Computed values

* amorphous phase of InGaZnO4 (270 K/ps quench), In atom (neighbours O at 2.06, 2.07, 2.15, 2.27 and 2.36 Å; nearest metal Zn at 3.05 Å; 5.45 Å from the defect) at an O vacancy holding one H (charge 0; as H on metal; the missing O was bonded to 2 In, 1 Ga and 1 Zn; nearest metals In at 2.1 Å, Zn at 2.2 Å, In at 2.3 Å, Ga at 3.2 Å and Ga at 3.4 Å): LAK on r2SCAN geometries (remark: a learned potential made the glass; it may ionize in a larger cell; this form is never the stable one in HSE06) atomic s spin population ρ_s in the PAW sphere 0.003 electrons, p contribution to the atom's net spin in its projector augmented-wave (PAW) sphere 0.001 electrons, d-orbital spin population in the atom's PAW sphere 0.000 electrons
* amorphous Ga-Zn oxide (Ga:Zn = 1:2), O atom (neighbours Ga at 1.84 Å (which has 4 O), Ga at 1.88 Å (3 O), Ga at 1.92 Å (4 O); 3.19 Å from the defect) at an O vacancy holding one H (charge 0; as H on metal; the missing O was bonded to 1 Ga and 2 Zn; nearest metals Zn at 1.2 Å, Ga at 1.7 Å, Zn at 2.5 Å, Zn at 3.3 Å and Ga at 3.4 Å): HSE06 on r2SCAN geometries (remark: a learned potential made the glass; it may ionize in a larger cell; this form is never the stable one in HSE06) atomic s spin population ρ_s in the PAW sphere 0.004 electrons, p contribution to the atom's net spin in its projector augmented-wave (PAW) sphere 0.036 electrons